crystal  space group  case  functional  remark  γ_surf [J/m2]
ScVGe₄ (110)  F222  6.5 Å thick  DFT-LDA  doubtful: it includes the strain energy of another functional's geometry  1.5